Computed values

Compound, Symmetry, Functional, Calculated band-gap energy [eV]
cubic Na₆O₂BrCl, Fm3̄m, DFT (r2SCAN), 2.59